DFT results

## LaZn2GeN in Cmcm
r2SCAN meta-GGA results
first-neighbor distance r(Zn–N): 1.99 Å
first-neighbor distance r(Zn–Ge): 2.53 Å
first-neighbor distance r(La–N): 2.70 Å